DFT results

| formula | space group | method | average volume per atom [Å3/atom] |
|---|---|---|---|
| Cd7 Se3 Te4 | R3m | PBEsol | 32 |